Q: What does r2SCAN+rVV10 with HSE06 band edges give for Cmc21 BaMgF4(010) on R3c BiFeO3(11-20)?
A: The valence band lineup (BaMgF4 measured from BiFeO3) is -3.89 eV and the conduction band lineup (BaMgF4 measured from BiFeO3) is 2.19 eV.

Task: estimate the r2SCAN+rVV10 with dielectric-dependent hybrid r2SCAN band edges result for ZnSnAs2(110) [I-42d]/CuGaTe2(110) [I-42d] (remark: not checked against measurements).
Answer: valence band lineup (ZnSnAs2 measured from CuGaTe2) -0.19 eV and conduction band lineup (ZnSnAs2 measured from CuGaTe2) -0.70 eV